Calculated properties

- TaN (tantalum mononitride) (No. 189), interstitial S atom, minimum-energy configuration, S_N plus kicked-out N, S coordination 5 Ta + 6 N, off-lattice host N: r²SCAN minimum S-Ta distance 2.26 Å, minimum S-N distance 2.33 Å, off-center displacement of S from the vacancy at the nearest ideal N site 0.13 Å